Task: estimate the r2SCAN+rVV10 with HSE06 band edges result for F-43m ZrCoBi(100) on I-42d AgGaSe2(101), fit 2.
Answer: E_v(ZrCoBi) - E_v(AgGaSe₂) 0.269 eV and E_c(ZrCoBi) - E_c(AgGaSe₂) 0.175 eV

Q: What does r2SCAN+rVV10 with HSE06 band edges give for the t-ZrO₂(001)/cubic GaAs(100) heterojunction?
A: The E_v(ZrO₂) - E_v(GaAs) is -4.53 eV and the E_c(ZrO₂) - E_c(GaAs) is -0.139 eV.